According to DFT (LDA), Hf0.5Zr0.5O2 in the tetragonal P42/nmc structure with Cr replacing 18.8% of the cations, charge-balanced by vacancies on 4.69% of the O sites (fully relaxed Hf13Zr13Cr6O61 supercell, one special quasi-random structure) (remark: the same calculation in r2SCAN+rVV10 missed its lab check; the tetragonal cell is distorted, and is tetragonal only on average; an electronic state is unsure) has an energy relative to the polar Pca21 phase of -2.8 meV per formula unit.
According to HISS, silver at the cadmium position (Ag_Cd) in cubic CdTe (overall spin moment 1 μB when the defect charge is 0, 0 μB when it is -1) (remark: such values missed their lab check) has a vertical emission energy if radiative (electron capture at charge 0) of 1.57 eV and a vertical photoionization energy (hole release from charge 0) of 0.27 eV.
According to LAK on r2SCAN geometries, an H atom (of a hydroxyl; nearest O at 0.990 and 1.73 Å; its O has Zn at 1.96 Å (which has 4 O), Zn at 2.02 Å (4 O), Zn at 2.27 Å (4 O)) at interstitial H (charge +1; as a hydroxyl; nearest metals Zn at 2.3 Å, Zn at 2.5 Å, Ga at 2.6 Å, Zn at 2.8 Å and Ga at 2.9 Å) in amorphous Ga-Zn oxide (Ga:Zn = 1:2) (remark: such values missed their lab check, which had only other elements; a learned potential made the glass; includes a lasting rearrangement of the glass) has a quadrupole coupling C_Q of ²H of 0.219 MHz and a field-gradient asymmetry η of 0.01.
At the rev-vdW-DF2 level, Si2H6 adsorbed on bare TiN(111), ending in Ti (coverage 1.08 per nm², intact) (remark: at best metastable, as a reacted form is lower in r2SCAN+rVV10) shows a shortest bond from adsorbate H to surface Ti of 1.78 Å.